Computed values

amorphous 2:1:2 indium-gallium-zinc oxide, Zn atom (bonded to 4 O; 3.69 Å from the defect) at an O vacancy (charge 0; the missing O was bonded to 1 In, 1 Ga and 1 Zn; nearest metals Ga at 1.5 Å, Zn at 1.6 Å, In at 2.2 Å, Zn at 3.3 Å and Zn at 3.4 Å)
functional: r²SCAN
remark: such values missed their lab check; a learned potential made the glass
C_Q (e²qQ/h) of ⁶⁷Zn: 16.9 MHz
η (EFG): 0.57

amorphous 1:1:4 indium-gallium-zinc oxide, Zn atom (bonded to 4 O; 3.67 Å from the defect) at an O vacancy holding one H (charge -1; as H on metal; the missing O was bonded to 2 Ga and 1 Zn; nearest metals Ga at 1.8 Å, Zn at 1.9 Å, Ga at 2.7 Å, Ga at 3.1 Å and Ga at 3.4 Å)
functional: HSE06 on r²SCAN geometries
remark: such values missed their lab check; a learned potential made the glass; it may ionize in a larger cell; metals trap two of the electrons, and in HSE06 such forms are almost never as stable as charge +1
C_Q (e²qQ/h) of ⁶⁷Zn: -18.6 MHz

amorphous form of InGaZnO$_{4}$, Zn atom (bonded to 5 O; to 4 O without the defect; 4.00 Å from the defect) at interstitial H (charge -1; as H on metal; nearest metals Zn at 1.8 Å, In at 2.0 Å, Ga at 2.8 Å, Ga at 3.1 Å and In at 3.2 Å)
functional: HSE06 on r²SCAN geometries
remark: such values missed their lab check; a learned potential made the glass; usually not the lowest form at this charge
C_Q (e²qQ/h) of ⁶⁷Zn: -22.8 MHz

amorphous 4:2:3 indium-gallium-zinc oxide, Zn atom (bonded to 4 O at 1.91 to 2.00 Å), sample 4, generated by quenching, no defect introduced
functional: r²SCAN with semicore states
remark: such values missed their lab check; a learned potential made the glass
C_Q (e²qQ/h) of ⁶⁷Zn: -17.3 MHz

amorphous 5:1:6 indium-gallium-zinc oxide, Zn atom (bonded to 4 O; 3.58 Å from the defect) at an O vacancy holding one H (charge +1; as H on metal; the missing O was bonded to 1 In, 1 Ga and 1 Zn; nearest metals Ga at 1.8 Å, In at 2.0 Å, Zn at 2.8 Å, In at 3.4 Å and Zn at 3.7 Å)
functional: HSE06 on r²SCAN geometries
remark: such values missed their lab check; a learned potential made the glass
C_Q (e²qQ/h) of ⁶⁷Zn: 18.8 MHz

amorphous 1:3:2 indium-gallium-zinc oxide, Zn atom (neighbours O at 1.91, 1.94, 1.96 and 2.32 Å; nearest metal Ga at 2.82 Å; 2.35 Å from the defect) at interstitial H (charge +1; as a hydroxyl; nearest metals Zn at 2.4 Å, Zn at 2.5 Å, Ga at 2.6 Å, Zn at 2.7 Å and In at 2.7 Å)
functional: r²SCAN
remark: such values missed their lab check; a learned potential made the glass
C_Q (e²qQ/h) of ⁶⁷Zn: 31.5 MHz
η (EFG): 0.42

amorphous 1:1:2 indium-gallium-zinc oxide, Zn atom (bonded to 4 O at 1.91 to 2.09 Å), sample 5, generated by quenching, no defect introduced
functional: r²SCAN with semicore states
remark: such values missed their lab check; a learned potential made the glass
C_Q (e²qQ/h) of ⁶⁷Zn: -23.0 MHz

amorphous In-Zn mixed oxide with a molar In-to-Zn ratio of 1:3, Zn atom (bonded to 4 O; 3.30 Å from the defect) at interstitial H (charge -1; as a hydroxyl; nearest metals Zn at 2.4 Å, Zn at 2.5 Å, Zn at 2.6 Å, Zn at 2.6 Å and Zn at 2.7 Å)
functional: LAK on r²SCAN geometries
remark: such values missed their lab check; a learned potential made the glass; it may ionize in a larger cell; metals trap two of the electrons, and in HSE06 such forms are almost never as stable as charge +1
C_Q (e²qQ/h) of ⁶⁷Zn: 21.5 MHz

amorphous Ga-Zn mixed oxide with a molar Ga-to-Zn ratio of 1:5, Zn atom (bonded to 4 O; 3.75 Å from the defect) at an O vacancy holding one H (charge -1; as H on metal; the missing O was bonded to 4 Zn; nearest metals Zn at 1.4 Å, Zn at 1.6 Å, Zn at 1.8 Å, Zn at 2.2 Å and Zn at 3.6 Å)
functional: LAK on r²SCAN geometries
remark: such values missed their lab check; a learned potential made the glass; metals trap two of the electrons, and in HSE06 such forms are almost never as stable as charge +1; the sign means little, as η is near 1
C_Q (e²qQ/h) of ⁶⁷Zn: 25.9 MHz

amorphous 2:1:1 indium-gallium-zinc oxide, Zn atom (bonded to 4 O; 2.45 Å from the defect) at interstitial H (charge -1; as H on metal; nearest metals In at 1.7 Å, In at 2.1 Å, Zn at 2.5 Å, In at 3.2 Å and In at 3.4 Å)
functional: LAK on r²SCAN geometries
remark: such values missed their lab check; a learned potential made the glass; usually not the lowest form at this charge; includes a lasting rearrangement of the glass
C_Q (e²qQ/h) of ⁶⁷Zn: -15.9 MHz

amorphous 1:3:6 indium-gallium-zinc oxide, Zn atom (bonded to 4 O; 3.80 Å from the defect) at interstitial H (charge +1; as a hydroxyl; nearest metals Zn at 2.2 Å, Zn at 2.4 Å, Zn at 2.4 Å, Ga at 2.6 Å and Zn at 2.8 Å)
functional: HSE06 on r²SCAN geometries
remark: such values missed their lab check; a learned potential made the glass; includes a lasting rearrangement of the glass; the sign means little, as η is near 1
C_Q (e²qQ/h) of ⁶⁷Zn: 14.7 MHz

amorphous 4:1:1 indium-gallium-zinc oxide, Zn atom (neighbours O at 1.92, 2.07, 2.10 and 2.22 Å; H at 1.76 Å; nearest metal In at 2.78 Å; 1.64 Å from the defect) at an O vacancy holding one H (charge -1; as H on metal; the missing O was bonded to 3 In and 1 Zn; nearest metals Zn at 1.6 Å, In at 2.1 Å, In at 2.2 Å, In at 3.6 Å and In at 3.7 Å)
functional: HSE06 on r²SCAN geometries
remark: such values missed their lab check; a learned potential made the glass; it may ionize in a larger cell; metals trap two of the electrons, and in HSE06 such forms are almost never as stable as charge +1; includes a lasting rearrangement of the glass
C_Q (e²qQ/h) of ⁶⁷Zn: 32.8 MHz
η (EFG): 0.33

amorphous Ga-Zn mixed oxide with a molar Ga-to-Zn ratio of 1:1, Zn atom (bonded to 4 O; 3.50 Å from the defect) at an O vacancy holding one H (charge +1; as H on metal; the missing O was bonded to 1 Ga and 3 Zn; nearest metals Zn at 1.7 Å, Zn at 1.8 Å, Zn at 2.6 Å, Ga at 3.2 Å and Ga at 3.2 Å)
functional: r²SCAN
remark: such values missed their lab check; a learned potential made the glass; includes a lasting rearrangement of the glass
C_Q (e²qQ/h) of ⁶⁷Zn: 20.3 MHz
η (EFG): 0.43

amorphous 3:1:2 indium-gallium-zinc oxide, Zn atom (bonded to 5 O; 3.75 Å from the defect) at interstitial H (charge -1; as a hydroxyl; nearest metals In at 2.4 Å, In at 2.5 Å, Ga at 2.6 Å, Zn at 2.7 Å and Zn at 2.8 Å)
functional: HSE06 on r²SCAN geometries
remark: such values missed their lab check; a learned potential made the glass; metals trap two of the electrons, and in HSE06 such forms are almost never as stable as charge +1; the sign means little, as η is near 1
C_Q (e²qQ/h) of ⁶⁷Zn: 6.7 MHz